DFT results

* Al2In2N3Sb in Pm, neutral In vacancy (site 2 of 4), 32-atom host supercell: r2SCAN meta-GGA (remark: doubtful: a reported test of magnetic order or of stability may not show what is said of it) maximum host-atom displacement Δr_max 0.831 Å
* Zr6O3N in R3: MS1 (remark: doubtful: it includes the strain energy of another functional's geometry) formation enthalpy -2.01 eV/atom